pristine cobalt (0001) substrate, surface Co atom (bonded to H and 9 Co, and to C of the adsorbate; 0.1 Å above the adsorbate-free surface's top heavy atom) beside reacted Pt(MeCp)Me3 (split into C7H10Pt (on Co) and 2 × CH3 (on Co)), 1.19 nm⁻² coverage | PBEsol ΔSCF on r2SCAN+rVV10 geometries (remark: its lab check passed, but had no case like this; its calibration, in a metal, may not carry over; other products may be lower; about the mean of a spin-split line) | Co 2p3/2 binding energy (referenced to the Fermi level, calibrated to one measured line) 778.24 eV
CoSi₂(111) (bare, Si-Co-Si termination), surface Co atom (bonded to 7 Si, and to I of the adsorbate; 0.5 Å below the adsorbate-free surface's top heavy atom) beside reacted HI (split into I (on Co and Si) and H (on Co)), 0.91 nm⁻² coverage | RPBE ΔSCF on r2SCAN+rVV10 geometries (remark: its lab check passed, but had no case like this; its calibration, in a metal, may not carry over; other products may be lower) | Co 2p3/2 binding energy (referenced to the Fermi level, calibrated to one measured line) 778.32 eV
Ir(111) slab with a p(2×2) array of O adatoms in threefold fcc positions (¼ monolayer), Co atom (bonded to 5 C and Co) of intact adsorbed dicobalt hexacarbonyl tert-butylacetylene, 0.98 nm⁻² coverage | RPBE ΔSCF on r2SCAN+rVV10 geometries (remark: its lab check passed, but had no case like this; its calibration, in a metal, may not carry over; at best metastable, as a reacted form is lower; less sure for a transition metal in a compound) | Co 2p3/2 binding energy (referenced to the Fermi level, calibrated to one measured line) 780.03 eV
Si(100)-(2×1) with the dangling bond of every dimer atom saturated by one F, Co atom (in C7H5CoO2; bonded to 7 C) of reacted CoCp(CO)2 (inserted into a surface Si-Si bond), 0.85 nm⁻² coverage | HSE06 ΔSCF on r2SCAN+rVV10 geometries (remark: its lab check passed, but had no case like this; its calibration, in a metal, may not carry over; other products may be lower; less sure for a transition metal in a compound) | Co 2p3/2 binding energy (referenced to the vacuum level of the adsorbate-free surface, calibrated to one measured line) 786.08 eV
gaseous tricarbonyl(nitrosyl)cobalt (Co(CO)3(NO)), Co atom (bonded to N and 3 C), free gas-phase molecule | RPBE ΔSCF on r2SCAN+rVV10 geometries (remark: its calibration, in a metal, may not carry over; less sure for a transition metal in a compound) | Co 2p3/2 binding energy (referenced to the vacuum level, calibrated to one measured line) 787.58 eV